Simulation summary

crystal & symmetry & system & method & remark & result \\
\hline
CaMnSb2 & P4/nmm & - & DFT-r2SCAN & - & max. atomic spin moment m$_{s}$ 4.080 Bohr magnetons \\
Hf$_{3}$FeIr$_{2}$ & P4/mmm, no. 123 & biaxial ε$_{∥}$ = -2.4%, (001) plane & DFT-r2SCAN & - & cell length a 3.147 Å; cell parameter along the c axis 9.954 Å; volumetric mass density 16.43 g/cc; nearest-neighbor distance averaged over all atoms 2.748 Å; shortest Hf–neighbor distance in the first coordination shell 2.717 Å; longest Hf–neighbour distance in the first coordination sphere 3.419 Å \\
AgCdGaTe$_{2}$Se & Cc, no. 9 & biaxial ε$_{∥}$ = +3%, (100) plane & PBEsol0 & - & computed min. direct gap 1.454 eV \\
TaVGe & I4/mmm, no. 139 & - & OFR2 & doubtful: it includes the strain energy of another functional's geometry & E$_{f}$ -0.4 eV atom⁻¹ \\
RuCoNiCu$_{2}$Al$_{5}$ & Amm2, no. 38 & - & DFT-HSE06 & - & net spin moment 0.1 μB/atom \\
Ge$_{3}$Si$_{3}$C$_{8}$ & R3m, no. 160 & - & DFT-PBEsol & - & E$_{f}$ 0.3 eV atom⁻¹ \\
MgZn$_{3}$SeTe$_{3}$ & Amm2, no. 38 & - & PET-OMat-S (machine-learned potential) & - & shear modulus (VRH average) 18.33 GPa; Young's modulus (Voigt–Reuss–Hill average) 47.98 GPa; Poisson's ratio from the Hill-averaged bulk and shear moduli 0.309; longitudinal wave speed c$_{L}$ in a polycrystal 3.701 km/s; polycrystalline transverse sound velocity 1.947 km/s; Debye characteristic temperature from elastic data 210.3 K \\
Sc$_{2}$GaAl$_{2}$N$_{5}$ & I$\bar{4}$m2, no. 119 & - & PET-OMat-S+D3(BJ) (machine-learned potential) & - & bulk modulus 169 GPa \\
Cd$_{2}$PtSn & Cmc2$_{1}$, no. 36 & +1% [001] uniaxial strain & DFT-PBEsol & - & cell volume per atom 20 A^3/atom \\
ZrPt3 & I4/mmm & on the lattice of ZrAl3 & DFT-r2SCAN & - & elastic stiffness coefficient c$_{13}$ 110.4 GPa; elastic stiffness coefficient c$_{33}$ 218.0 GPa; elastic stiffness coefficient c$_{44}$ 64.73 GPa; Poisson's ratio from the Hill-averaged bulk and shear moduli 0.316; longitudinal wave speed c$_{L}$ in a polycrystal 4.062 km/s; polycrystalline transverse sound velocity 2.107 km/s \\
Sr$_{2}$Pt$_{3}$CdSb$_{4}$ & P$\bar{4}$m2, no. 115 & - & HISS+SOC & - & computed bandgap energy 0.0 eV \\
TaCoNi$_{2}$Si$_{5}$ & Imm2, no. 44 & - & PET-OMat-S (machine-learned potential) & - & cell volume per atom 14 A^3/atom \\